Simulation summary

r2SCAN+rVV10 predicts that cubic RbK2As [Fm-3m] has a volume of 32.8 Å^3/atom.
r2SCAN, of the electrons alone, at long wavelengths gives rhombohedral sodium lanthanum titanate [R32] an optical index n of 2.423 and a birefringence δ of 0.021.
DFT (r2SCAN) gives monoclinic sodium bromite [C2/c] a volume of 15.5 Å^3/atom.
the Bethe-Salpeter equation (on r2SCAN's bands) gives rhombohedral Sr2CoH6I [R-3m] an Eb^BSE (lowest singlet exciton) of 1.424 eV, an energy separation from S1 to the first bright excitonic state of 1117 meV, a total oscillator strength density of the lowest-lying bright exciton of 0.14 per nm³, an oscillator strength of the first bright exciton along its strongest polarization direction of 0.2 per nm³ and an energy of the lowest singlet exciton relative to the lowest triplet of 433.6 meV.
r2SCAN, of the electrons alone, at long wavelengths predicts that orthorhombic PdSnS [Pca2_1] has a birefringence δ of 0.254 and an optical index n of 4.793.
DFT (r2SCAN) gives ScAlB4 [Immm] a ρ of 3.42 g/cm3, an energy relative to competing phases of 66 meV/atom, a cohesive energy per atom of 5.87 eV per atom and a density of states at the Fermi level of 0.21 per eV per atom.
r2SCAN+rVV10 predicts that monoclinic iodine monochloride [P2_1/c] has an averaged effective mass of the heavier carrier type (electron or hole) of 3.14 m_e and a ratio of the larger to the smaller of the average electron and hole effective masses of 1.62.
DFT (r2SCAN) predicts that rhombohedral CsGeF3 [R3m] has a ρ of 4.09 g/cm3, an energy relative to competing phases of 98 meV/atom and a cohesive energy per atom of 4.06 eV per atom.